DFT results

DFT (LDA) run on rock-salt titanium nitride (Fm-3m, No. 225) finished: DOS near EF (about ±0.2 eV) = 0.386 states/eV per atom, average Fermi velocity = 7.556 10⁵ m/s, polycrystalline shear modulus in the Voigt-Reuss-Hill approximation = 213.7 GPa, modulus of elasticity (Hill average) = 526.0 GPa, elastic stiffness c11 = 694.1 GPa, elastic stiffness c12 = 141.1 GPa; vs experiment: shear modulus 173 GPa (Brillouin scattering), Young's modulus 350 GPa, C11 625 GPa (cubic), C12 165 GPa (cubic)